First-principles data

1. Pb2TeO5 (space group C2/c, no. 15), temperature: 300: Boltzmann equation in PET-MAD, on a structure that the potential relaxed and DFT didn't average lattice thermal conductivity at room temperature from the Boltzmann transport equation with a machine-learned potential 1.19 W/m·K, maximum directional lattice thermal conductivity κ_lat at room temperature (BTE with MLIP force constants) 1.67 W/m·K, lattice thermal conductivity along the least conductive direction at room temperature (BTE, machine-learned potential) 0.93 W/m·K, max-to-min anisotropy ratio of the phonon thermal conductivity at room temperature from BTE calculations with a machine-learned force field 1.79, mean phonon thermal conductivity κ_ph at room temperature for isotopically pure material (Boltzmann transport, machine-learned force field) 1.19 W/m·K, average fractional linewidth Γ/ω at room temperature from the phonon BTE with an ML potential 5.8 %
2. monoclinic terbium oxide hydroxide: r²SCAN+rVV10 D_calc 7.19 g/cm^3, energy relative to competing phases -28 meV/atom; vs experiment: density = 6980 kg/m³, or 6.98 g/cm³ (monoclinic)